MgTiN2 in Pnma
functional: hybrid DFT (HSE06)
ΔE_f: -1.5 eV/atom

diindium tritelluride in P1
functional: r2SCAN+D3(BJ)
unit-cell parameter a: 4.271 Å
cell parameter along the b axis: 4.342 Å
cell length c: 10.41 Å